First-principles data

the splitting of the Ge–N bond of GeF3-NHGe(OH)3 (a molecular model of the oxidised surface of germanium nitride) on reaction with H3PO4 in water (extra explicit waters: 3, etchant: 1 M, mechanism: associative) was studied in LC-ωPBE-D3(BJ)/SMD//B3LYP-D4 (remark: this method missed its lab check; in ωB97M-V/SMD it lies below a neighboring minimum, so is no barrier from that side), where its ΔG‡ for Ge-O bond formation via TS3 measured from the separated reactants at 25 °C equals -9.3 kJ/mol.

Within LC-ωPBE-D3(BJ)/SMD//B3LYP-D4, water-induced Si–O bond scission in aqueous Si(OH)F2-OSiH3 (a molecular model of SiO2) (1 further explicit water, in pure water, associative path) (remark: this method missed its lab check; in ωB97M-V/SMD it lies below a neighboring minimum, so is no barrier from that side) is found to have a relative Gibbs energy of the third transition state (hydrogen transfer, 25 °C, separated reactants = 0) of 53.3 kJ/mol and a relative Gibbs energy of TS4 (Si-O bond breaking, 25 °C, separated reactants set to zero) of 42.7 kJ/mol.

Within LC-ωPBE-D3(BJ)/SMD//B3LYP-D4, the aqueous cleavage of the Si-H bond of SiF3-H by HF2⁻ with NH4⁺ (1 M pre-complexed etchant, +3 explicit H2O, associative route) (remark: this method missed its lab check; in ωB97M-V/SMD it lies below a neighboring minimum, so is no barrier from that side) is found to have a TS3 free energy vs. free reactants (H transfer with Si-O bond rupture, 25 °C) of -4.3 kJ/mol.

the B-O hydrolysis step in the dissolution of borosilicate glass by liquid water (cluster model B(OH)2-OSi(OH)3) (extra explicit H2O: 2, medium: pure water, mechanism: associative) was studied in PBE0-D3(BJ)/SMD//B3LYP-D4 (remark: this method missed its lab check; in ωB97M-V/SMD it lies below a neighboring minimum, so is no barrier from that side), where its relative Gibbs energy of the third transition state (hydrogen transfer, 25 °C, separated reactants = 0) equals 55.9 kJ/mol and its TS4 free energy referenced to the infinitely separated reactants (B–O bond rupture and H transfer, 25 °C) equals 56.4 kJ/mol.

Ta-O scission by HO2⁻(aq) (no O-O scission in the anion, Ta2O5 modeled as the cluster TaO(OH)2-OTaO(OH)2) (extra explicit waters: 3, etchant: 1 M, path: new group binds to the metal first) was studied in LC-ωPBE-D3(BJ)/SMD//B3LYP-D4 (remark: this method missed its lab check; in ωB97M-V/SMD it lies below a neighboring minimum, so is no barrier from that side; includes the metal's uptake of water; the metal may hold too few waters; forms with a further bridge, which can be much lower, were left out), where its relative Gibbs energy of the third transition state (hydrogen transfer, 25 °C, separated reactants = 0) equals -158.3 kJ/mol.

Within r²SCAN-D4/SMD//B3LYP-D4, the cleavage of the Si–N bond in the silicon nitride model cluster Si(NHSiH3)(OH)2-NHSiH3 by aqueous OH⁻ in the presence of N(CH3)4⁺ (1 M pre-complexed etchant, +3 explicit H2O, associative route) (remark: this method missed its lab check; in ωB97M-V/SMD it lies below a neighboring minimum, so is no barrier from that side) is found to have a TS3 free energy vs. free reactants (H transfer with Si-N bond rupture, 25 °C) of 25.9 kJ/mol.

Within ωB97M-V/SMD//B3LYP-D4, the HF-induced Si-Si cleavage of the SiGe model cluster Si(OH)3-Si(SiH3)2GeH3 in water (extra explicit waters: 3, etchant: 1 M, mechanism: associative) (remark: this method missed its lab check; in ωB97M-V/SMD it lies below a neighboring minimum, so is no barrier from that side) is found to have a relative Gibbs energy of the third transition state (hydrogen transfer, 25 °C, separated reactants = 0) of 25.5 kJ/mol.

Within ωB97M-V/SMD//B3LYP-D4, aq. H2O2 oxidation of GeHF2-SiH3 (Ge-Si bond, SiGe cluster model) (3 extra explicit H2O, [etchant] = 1 M, multistep oxidation pathway) (remark: this method missed its lab check) is found to have a Gibbs energy of the third transition state relative to the separated reactants (Ge-O forms, O-O breaks and 2 H transfers, 25 °C) of 76.9 kJ/mol.

Within r²SCAN-D4/SMD//B3LYP-D4, Si–O bond rupture in SiF3-OH on reaction with H3PO4 in aqueous medium (extra explicit waters: 3, etchant: 1 M, mechanism: associative) (remark: this method missed its lab check; no saddle was found, so a constrained structure stands in for it) is found to have a Gibbs energy ΔG of the Si–O bond-breaking transition state TS3 at 25 °C referenced to infinitely separated reactants of 35.6 kJ/mol.